HF2⁻-mediated Si–N bond breaking in the Si(NH2)2F-NHSiH3 cluster model of silicon nitride in water (2 additional explicit H₂O, etchant at 1 mol L⁻¹, associative reaction path) was studied in LC-ωPBE-D3(BJ)/SMD//B3LYP-D4 (remark: this method missed its lab check; the change with temperature is unreliable; probably overstates the barrier, as another protonated group would leave first; ωB97M-V's Si-N barriers are far below those from measured etch rates), where its log10 of the Eyring rate per bond in s⁻¹ (80 °C, 1 mol/L of etchant) equals 3.7.
Within DFT (PBEsol), Mo80O20 with an amorphous structure (melt-quench model) (remark: a learned potential made the glass) is found to have a shortest distance from O to the nearest O of 2.33 Å, a shortest distance from O to the nearest Mo of 1.95 Å and a shortest distance from Mo to the nearest Mo of 2.36 Å.
one additional In atom in an sp²-bonded amorphous BN network (defect charge +2, energetically preferred site of each cell, arithmetic mean over cells) was studied in r2SCAN meta-GGA (remark: the glass is a bond-switching model; charge or spin leaves the guest in some cells), where its Bader charge of In equals 1.04 e and its net spin moment equals 1 μB.
Within r²SCAN+rVV10, the reaction O-H* + Mo(NMe2)4 → O-Mo(NMe2)3* + HNMe2 (Mo(NMe2)4 = tetrakis(dimethylamido)molybdenum) on amorphous SiO2 with a methylated surface, used as a model of SiOCH, having 2.8 Si-CH3 and 1.4 OH per square nanometer (1.45 nm² supercell) (remark: not checked against measurements; one patch of a glass that a learned potential made; the slab may have a lower form) is found to have a reaction energy (from the separated reactants to the separated products) of -0.72 eV and a reaction energy (from the separated reactants to the separated products, with the surface annealed) of -0.83 eV.
Within r2SCAN meta-GGA, a Zn atom (bonded to 4 O; 1.93 Å from the defect) at an O vacancy (charge 0; the missing O was bonded to 2 Ga and 1 Zn; nearest metals Ga at 1.5 Å, Ga at 1.6 Å, Zn at 1.9 Å, Zn at 3.1 Å and Ga at 3.7 Å) in low-density a-InGaZnO4 (ρ = 5.24 g/cm³) (remark: such values missed their lab check; a learned potential made the glass) is found to have a quadrupole coupling C_Q of ⁶⁷Zn of -20.5 MHz and a field-gradient asymmetry η of 0.18.
Within HISS, interstitial Rh in alpha-Al2O3 (R-3c) (net spin 0 μB at charge +3 and 1 μB at charge +2, in a metastable form at charge +3) (remark: such values missed their lab check) is found to have a vertical emission energy if radiative (electron capture at charge +3) of 3.84 eV, a vertical photoionization energy (electron release from charge +2) of 7.38 eV, a vertical emission energy if radiative (hole capture at charge +2) of 2.06 eV and a vertical photoionization energy (hole release from charge +3) of 5.60 eV.
Within r²SCAN+rVV10//rev-vdW-DF2, Ru(CO)4/Ru(0001) (remark: the same calculation in rev-vdW-DF2 missed its lab check; some starts fell apart, so it may be short-lived) is found to have an adsorption energy (negative if bound) of -4.85 eV and a formation energy (against Ru(s), CH4(g), H2O(g) and H2(g)) of 5.38 eV.
Within r2SCAN meta-GGA, the shifted (110) antiphase boundary in BeTe (F-43m, No. 216) (laterally displaced from the ideal structure) (remark: not checked against measurements) is found to have a fault energy of 551 mJ/m².